First-principles data

- PF3 on Si-terminated IrSi(011) (cell axes b < a < c) pre-covered with 16.5 Si/nm², 1.57 nm² of surface per periodic cell: rev-vdW-DF2 largest F-P bond length inside the adsorbate 1.60 Å